We ran DD-r2SCANH on monoclinic AlScLu2O6 in C2/m and found that its calculated minimum vertical band gap is 6.626 eV.